DFT results

According to DFT-PBEsol, ordered In0.2Al0.8N [Imm2, orthorhombic] has a directionally averaged long-wavelength refractive index of 2.280.